H_fcc/Ru(0001) at θ_H = 1, surface Ru atom (bonded to 3 H and 9 Ru, and to Al of the adsorbate; 0.1 Å above the adsorbate-free surface's top heavy atom; one of 2 alike) beside intact adsorbed AlHMe2, θ = 0.99 nm⁻² by PBEsol ΔSCF on r2SCAN+rVV10 geometries (remark: its lab check passed, but had no case like this; a bond of the surface opens) -> core-level Ru 3d5/2 binding energy (from the Fermi level, calibrated to one measured line) 279.76 eV, core-level Ru 3d5/2 binding-energy shift (relative to the substrate's own line) -0.24 eV